First-principles data

Q: What does r²SCAN with HSE06 band edges give for the Mg_Ca defect in anhydrite II (calcium sulphate)?
A: The (0/+) thermodynamic transition level above the valence band edge is 1.04 eV, the (0/+) thermodynamic transition level below the conduction band edge is 7.05 eV, the (2-/0) thermodynamic transition level above the valence band edge is 6.28 eV and the (2-/0) thermodynamic transition level below the conduction band edge is 1.82 eV.